Task: estimate the rev-vdW-DF2 on r2SCAN+rVV10 geometries result for the reaction La-O + CH3OH → La-OCH3 + H-O of one molecule with one La-O bond in vitreous La$_{2}$Si$_{2}$O$_{7}$ (attack at La in 8-fold O coordination, breaking a typical 2.64 Å bond to O, which has 1 Si and 3 La nearest neighbors and bond angles of 94°, 98° and 113° with that bond) (remark: not checked against measurements; a learned potential made the glass; other bonds change too; the search is unsure in glasses with a metal).
Answer: energy of the molecule beside the bond before it reacts (relative to the free gas and the empty glass) 0.99 eV

Q: What does PBEsol on HSE06 geometries give for interstitial O (charge -2; 2.6 Å into the amorphous Si3N4 from the interface; nearest its centre are O at 0.0 Å, Si at 1.6 Å and Si at 1.8 Å) in a stack of SiO2 on Si3N4 (remark: atoms' shifts narrowly missed their lab check; one small model of the interface)?
A: The initial-state Si 2p binding-energy shift caused by the defect (one atom 1.6 Å from the defect's centre) is -1.64 eV, the initial-state Si 2p binding-energy shift caused by the defect (one atom 1.8 Å from the defect's centre) is -0.84 eV, the initial-state N 1s binding-energy shift caused by the defect (one atom 2.5 Å from the defect's centre, the lower in value of 2 sorts there) is -2.21 eV, the initial-state N 1s binding-energy shift caused by the defect (one atom 2.5 Å from the defect's centre, the higher in value of 2 sorts there) is -1.27 eV, the initial-state N 1s binding-energy shift caused by the defect (one atom 2.6 Å from the defect's centre) is -1.26 eV and the initial-state N 1s binding-energy shift caused by the defect (one atom 2.8 Å from the defect's centre, the lower in value of 2 sorts there) is -1.05 eV.

Task: estimate the r2SCAN+rVV10 result for a free-standing (001) film of 10 cation layers cut from rutile (P42/mnm) TiO2 (2×2 cell, with 4 HF taken up on each face per 84 Å² cell) (remark: not checked against measurements; these methods wrongly put other TiO2 phases below rutile).
Answer: energy relative to the bulk rutile (P42/mnm) phase and free HF at 0 K 29.8 meV per cation

Q: What does HSE give for an O vacancy near the interface of amorphous HfO2 on amorphous In2O3 (3.7 Å into the amorphous In2O3 from interface 1, at a site bonded to 3 In) (remark: one site in one model; a lower structure may be missing; this method missed its lab check)?
A: The effective correlation energy U (charge +1) is -0.78 eV.

Q: What does r²SCAN give for Ta at the coincidence interface of Rh(111) with Ta-terminated WC-type TaN(0001) (one solute atom per 1.00 nm², matched at 16:13 surface cells, rotated by 13.9°, TaN strained by 1.5% and 1.5%) (remark: not checked against measurements; an idealized interface, with no sites tried inside the TaN)?
A: The segregation energy from a substitutional site in bulk Rh (negative if bound) (most stable site) is 0.20 eV.

Q: What does PBEsol on HSE06 geometries give for iron on the gallium site adjacent to calcium on the gallium site in beta-Ga$_{2}$O$_{3}$ in C2/m (charge -1, spin 5/2, on the Ga site with 6 O at a mean 2.00 Å and the Ga site with 6 O at a mean 2.00 Å, about C1 symmetry, nucleus: Ca with 6 O at 2.16 to 2.31 Å, part of the defect, 3.08 Å from the atom with the most spin)?
A: The quadrupole coupling eQVzz/h of ⁴³Ca is -2.70 MHz and the net spin on the atom (in its Voronoi cell) is 0.004 electrons.

Q: What does ωB97M-V//r2SCAN+rVV10 give for acetic acid adsorbed on α-cristobalite SiO2(101) with 4.9 Si-H per nm² (molecularly adsorbed at 0.61 per nm²) (remark: not checked against measurements; at best metastable, as a reacted form is lower in r2SCAN+rVV10)?
A: The adsorption energy (negative if bound) is -0.42 eV.

Task: estimate the r2SCAN+rVV10 result for the band of the antisymmetric Si-C stretch of CH3 bonded to Si (mixed with the rock of CH3 bonded to Si; the higher in wavenumber of 2 such; 2 modes per cell) at the reacting site after the step SiMe3(NMe2) → SiMe3* + NMe2* on bare GaN(10-10) (1.0 nm² cell) (remark: the product may have lower forms).
Answer: harmonic wavenumber of the band's lowest mode 686 cm-1 and harmonic wavenumber of the band's highest mode 698 cm-1

Task: estimate the HSE06-D3(BJ) on r2SCAN+rVV10 geometries result for monolayer ZrSe2 on a polar monolayer of CuBiP2Se6 (√3×√3 on 1×1 cells, rotated by 30°, the polar layer strained to fit, as the polar layer's dipole switches from away from ZrSe2 to toward it) (remark: not checked against measurements; probably too large, from the D3 term).
Answer: change in energy -1.81 meV/Å²

Q: What does r2SCAN on HSE06 geometries give for yttrium on the zirconium site adjacent to tantalum on the hafnium site in ordered Hf$_{0.5}$Zr$_{0.5}$O$_{2}$ in Pc (polar orthorhombic phase, Hf and Zr in alternate (001) planes, charge +1, spin 1/2, about C1 symmetry, nucleus: Y with 8 O at 2.19 to 3.02 Å, part of the defect, 2.38 Å from the atom with the most spin) (remark: a lower, rearranged state exists)?
A: The net spin on the atom (in its Voronoi cell) is -0.002 electrons.

Q: What does HSE give for hydrogen in an interstitial position adjacent to a missing gallium atom in GaP (charge 0, spin 1, about C3v symmetry, nucleus: Ga with 4 P at 2.34 to 2.37 Å, 2.34 Å from the atom with the most spin, mean of 3 alike) (remark: the isotropic part lacks core polarization)?
A: The principal ⁶⁹Ga hyperfine value (smallest in size) is -23.5 MHz, the principal ⁶⁹Ga hyperfine value (middle in size) is -24.8 MHz and the principal ⁶⁹Ga hyperfine value (largest in size) is -26.2 MHz.

Q: What does r2SCAN+rVV10 give for the etch step (*Si)2SiCl2 + Cl2(g) → (*Si)SiCl3 + *SiCl (Cl2 breaking the Si-Si back bond; once the site has reacted with 1 Cl2) on Si0.5Ge0.5(100)-(2×1), with one Cl on each dimer atom (at the Si that starts bonded to Cl at 2.04, Cl at 2.06, Si at 2.33 and Si at 2.33 Å, whose 2.33 Å bond breaks, 1.22 nm² cell) (remark: includes the strain of a crowded layer; one random arrangement of the alloy)?
A: The length of the new Si-Cl bond in the product (shorter of two) is 2.05 Å and the length of the new Si-Cl bond in the product (longer of two) is 2.10 Å.

Task: estimate the r2SCAN + T-matrix and Boltzmann transport result for yttrium on the silicon site in zinc blende SiC (charge state +1, 2 unpaired electrons, free-carrier scattering neglected, defect concentration 1 × 10²⁰ cm⁻³) (remark: this method missed its lab check on dopants that give free carriers; leaves out scattering by the defect's spin or reorientation).
Answer: mean phonon-defect scattering rate from the mass change alone (2 THz) 0.37 ns⁻¹, mean phonon-defect scattering rate from the mass change alone (3 THz) 2.5 ns⁻¹, mean phonon-defect scattering rate from the mass change alone (4 THz) 14 ns⁻¹, mean phonon-defect scattering rate from the mass change alone (6 THz) 270 ns⁻¹, mean phonon-defect scattering rate from the mass change alone (8 THz) 100 ns⁻¹ and mean phonon-defect scattering rate from the mass change alone (12 THz) 54 ns⁻¹

Q: What does r2SCAN-D4//ωB97X-D3(BJ) give for gaseous CoCp(CO)(NMe3) (name: carbonyl(cyclopentadienyl)(trimethylamine)cobalt) (remark: not checked against measurements)?
A: The anion vertical detachment energy (the anion is in loosely held pieces) is 1.61 eV.

Q: What does HSE give for osmium on the aluminum site in AlN (spin-polarized, total moment 1 μB at charge state +2 and 0 μB at charge state +1) (remark: such values missed their lab check)?
A: The emission width at 0 K (electron capture at charge +2) is 0.48 eV.

Task: estimate the optB88-vdW on rev-vdW-DF2 geometries result for an ordered monolayer of the sulfonic acid C12H26O3S (R-SO3H → RSO3* + H*, R = dodecyl, H* on a surface anion) on (001) face of bare monoclinic ZrO$_{2}$ (remark: this kind of calculation missed its lab check; at one density or more, includes a rearrangement of the surface).
Answer: packing density with the lowest energy per molecule (out of 2.48 and 3.73) 3.73 molecules/nm²

Task: estimate the RPBE result for a single Co adatom on the V(110) surface (remark: the same calculation in r2SCAN+rVV10 missed its lab check on barriers; functionals disagree on its spin; the slab's magnetism may be an artefact).
Answer: hopping diffusion barrier in the easiest direction 0.337 eV

Q: What does HSE06-D3(BJ)//r2SCAN+rVV10 give for the etch step (*Si)2SiCl2 → the surface without it + SiCl2(g) (SiCl2 leaving; once the site has reacted with 1 Cl2) on Si(111) whose top-layer Si atoms each carry one Cl (A = 1.15 nm² per surface cell) (remark: r2SCAN+rVV10 missed its lab check on barriers; a structure isn't fully relaxed; an adsorbed atom starts beneath the surface; includes the strain of a crowded layer; its electronic state is in doubt)?
A: The activation barrier is 1.24 eV.

Q: What does PBE0-D3(BJ)/SMD//B3LYP-D4 give for the H$_{3}$PO$_{4}$-induced splitting of the Si–N bond in a water-solvated silicon nitride cluster (SiF$_{3}$-NHSiH$_{3}$) (associative pathway, 4 additional explicit waters, etchant concentration 1 mol/L) (remark: this method missed its lab check; in ωB97M-V/SMD it lies below a neighboring minimum, so is no barrier from that side)?
A: The Gibbs energy of the fourth transition state relative to the separated reactants (H transfer, 25 °C) is -30.3 kJ/mol.

Task: estimate the HSE result for iron in an interstitial position in α-quartz GeO$_{2}$ (Δμ$_{i}$ = 0 for all elements, relative to the elemental phases) (remark: a lower state may be missing; a hybrid suits this metal reservoir poorly; not checked against measurements).
Answer: formation energy with Fermi level in mid gap -0.86 eV, most stable charge with Fermi level in mid gap 2 e, formation energy with Fermi level at valence band top (charge +3) -7.37 eV, formation energy with Fermi level at valence band top (charge +2) -6.44 eV and formation energy with Fermi level at valence band top (charge 0) 2.28 eV

Q: What does PBEsol on rescaled r2SCAN geometries give for a free-standing (112) nanofilm (thickness 0.61 nm) of Pt$_{2}$Si in I4/mmm (number of atomic layers: 3, T: 300 K, transport axis: [11$\bar{1}$]) (remark: not checked against measurements)?
A: The ballistic conductance per width is 5.59 G₀/nm, the ballistic conductance per cross-sectional area is 0.712 ×10¹⁵ S/m², the ratio to the bulk's ballistic conductance per area is 0.876 and the ratio to the bulk's conductivity (at the same constant relaxation time) is 0.826.

Q: What does GGA-PBEsol give for randomly distributed W_Al substitutional defects in CuAl$_{2}$ in I4/mcm (concentration 4% on the aluminum sublattice, 2.9 per 100 sites overall)?
A: The root-mean-square displacement of the atoms from their lattice sites is 0.11 Å and the largest principal strain against the perfect crystal at equal volume (in any cell, uncertain by up to 2 points) is 0.9 %.

Task: estimate the LC-ωPBE-D3(BJ)/SMD//B3LYP-D4 result for the aqueous cleavage of the Si-C bond of SiF3-CH2CH2SiH3 (a cluster model of SiC or SiCO) by acid hydrolysis with H3O⁺ (3 further explicit waters, etchant at 1 mol/L, associative path) (remark: this method missed its lab check; the change with temperature is unreliable; probably too high, as the hydronium must stay beside the bond).
Answer: log10 of the Eyring rate per bond in s⁻¹ (80 °C, 1 mol/L of etchant) -15.4 and log10 of the Eyring rate per bond in s⁻¹ (160 °C, 1 mol/L of etchant) -12.2

Task: estimate the transition-state theory with Eckart tunneling on ωB97M-V//ωB97X-D3(BJ) result for the gas-phase protolysis Ir(Me-amd)(CO)2 + HCl → IrCl(CO)2 + HMe-amd (HMe-amd: N,N'-dimethylacetamidine, Me-amd: N,N'-dimethylacetamidinate) (remark: this method missed its lab check on rates; overstated, as the saddle lies below the reactants; the pair may be trapped as a complex).
Answer: log10 of the rate constant in cm³ molecule⁻¹ s⁻¹ (100 °C, high-pressure limit) -16.6, log10 of the rate constant in cm³ molecule⁻¹ s⁻¹ (200 °C, high-pressure limit) -14.7, log10 of the rate constant in cm³ molecule⁻¹ s⁻¹ (300 °C, high-pressure limit) -14.3 and log10 of the rate constant in cm³ molecule⁻¹ s⁻¹ (400 °C, high-pressure limit) -14.2

Q: What does r2SCAN+rVV10 give for a neutral O atom on As's site in (111)A-oriented GaAs with a clean 2×2 surface (lateral cell area of 1.66 nm²) (remark: this method missed its lab check; includes a rearrangement of the surface)?
A: The segregation energy from the sixth atomic layer to the second atomic layer (a fourfold site) (negative if favourable) is -0.10 eV, the segregation energy from the sixth atomic layer to the second atomic layer (a threefold site) (negative if favourable) is -1.14 eV and the segregation energy from the sixth atomic layer to the fourth atomic layer (negative if favourable) is 0.01 eV.

Q: What does r2SCAN ΔSCF on r2SCAN+rVV10 geometries give for a surface F atom (bonded to Al, and to Al of the adsorbate; 0.3 Å above the adsorbate-free surface's top heavy atom) beside intact adsorbed AlMe2(OiPr) on a-Al$_{2}$O$_{3}$ (7.2 F/nm²) (areal coverage of 0.90 per square nanometer) (remark: its lab check passed, but had no case like this; one small patch, and a learned potential made the glass; the surface is metastable, as it has a lower form; a bond of the surface opens)?
A: The core-level F 1s binding energy (from the vacuum level of the adsorbate-free surface, calibrated to one measured line) is 693.36 eV.

Task: estimate the LAK ΔSCF on r2SCAN geometries result for a Zn atom (neighbours O at 1.86, 2.00, 2.09 and 2.29 Å; nearest metal Ga at 2.85 Å; 3.85 Å from the defect) at an O vacancy (charge +2; the missing O was bonded to 2 Ga and 2 Zn; nearest metals Ga at 2.1 Å, Ga at 2.3 Å, Zn at 2.4 Å, Zn at 2.7 Å and Ga at 3.6 Å) in amorphous Ga-Zn-O with Ga:Zn = 2:1 (remark: not checked against measurements; a learned potential made the glass; without the cell's charged background, about 0.2 eV higher per unit of positive charge).
Answer: core-level Zn 2p binding-energy shift (relative to its element's mean in the defect-free film) 0.27 eV

Q: What does transition-state theory on HSE06-D3(BJ)//r2SCAN+rVV10 give for the reaction PH2C(CH3)3(g) → PHC(CH3)3* + H* (dissociative adsorption; PHC(CH3)3 goes to the Ga atom and H to the As atom) at two bonded surface atoms (bare Ga and bare As) on unpassivated clean GaAs(110) surface (lateral cell area of 1.35 nm²) (remark: r2SCAN+rVV10 missed its lab check on barriers)?
A: The log10 of the rate constant of crossing the barrier in s⁻¹ (from the adsorbed state, 400 °C) is 2.2, the log10 of the rate constant of crossing the barrier in s⁻¹ (from the adsorbed state, 550 °C) is 4.2 and the log10 of the rate constant of crossing the barrier in s⁻¹ (from the adsorbed state, 700 °C) is 5.5.

Task: estimate the r2SCAN ΔSCF result for an added Al atom (bonded to 1 O at 1.88 Å and 8 Ru at 2.68 to 2.86 Å; in the electrode's outer plane) at Al on Ru's site (in the electrode's outer plane) in a stack of amorphous SiO$_{2}$ capacitor with Ru(0001) electrodes and 1.1 excess O atoms per nm² (remark: atoms' shifts narrowly missed their lab check; one small model of the interface; the oxide's binding energies are probably too high).
Answer: core-level Al 2p binding energy (from the Fermi level, calibrated to one measured line) 73.08 eV

Q: What does harmonic transition-state theory on r2SCAN+rVV10//rev-vdW-DF2 give for the reaction Rh(EtCp)(cod)* + O* → Rh(cyclo[CH2CH2CHCHCH2CHCHCH])(EtCp)* + OH* on Rh(100) (cod: 1,5-cyclooctadiene) (remark: the same calculation in rev-vdW-DF2 missed its lab check on barriers; a bond is so stretched that an adsorbate may be little more than its pieces; a lower path, on which other bonds change too, may exist)?
A: The log10 of the backward rate constant in s⁻¹ (300 °C, per site at unit coverages) is -20.0.

Q: What does G0W0@ωB97X-D3(BJ)//ωB97X-D3(BJ) give for gaseous NiCl(OH) (name: chloro(hydroxo)nickel) (remark: not checked against measurements)?
A: The binding energy of occupied level 1 (counted from the highest, with levels of like energy grouped) is 11.4 eV, the binding energy of occupied level 2 (counted from the highest, with levels of like energy grouped) is 11.4 eV, the binding energy of occupied level 3 (counted from the highest, with levels of like energy grouped) is 11.6 eV, the binding energy of occupied level 4 (counted from the highest, with levels of like energy grouped) is 11.7 eV, the binding energy of occupied level 5 (counted from the highest, with levels of like energy grouped) is 11.9 eV and the binding energy of occupied level 6 (counted from the highest, with levels of like energy grouped) is 12.2 eV.

Q: What does HSE06 on r2SCAN geometries give for an O atom (bonded to 1 Ga and 2 Zn; 3.19 Å from the defect) at interstitial H (charge +1; as a hydroxyl; nearest metals Ga at 2.2 Å, Ga at 2.4 Å, Zn at 2.5 Å, Zn at 2.7 Å and Zn at 2.9 Å) in amorphous Ga-Zn-O with Ga:Zn = 1:2 (remark: such values missed their lab check; a learned potential made the glass)?
A: The quadrupole coupling C_Q of ¹⁷O is 4.25 MHz.